## alpha-GaN, substitutional silver on the gallium site (Ag_Ga), charge 0, spin 1, about Cs symmetry, nucleus: Ga with 4 N at 1.93 to 1.95 Å, 1.93 Å from the atom with the most spin, mean of 2 alike
r2SCAN on HSE06 geometries results
e²qQ/h for ⁶⁹Ga: 5.97 MHz
spin-up minus spin-down electron count in the atom's Voronoi cell: -0.003 electrons

## β-Ga2O3 in C2/m, Zn on Ga's site next to Zn on Ga's site, charge -1, spin 1/2, on the Ga site with 4 O at a mean 1.84 Å and the Ga site with 4 O at a mean 1.84 Å, about Cs symmetry, nucleus: Ga with 4 O at 1.83 to 1.86 Å, 3.28 Å from the atom with the most spin, mean of 2 alike
DD-PBE0 on HSE06 geometries results
e²qQ/h for ⁶⁹Ga: 14.8 MHz
spin-up minus spin-down electron count in the atom's Voronoi cell: -0.002 electrons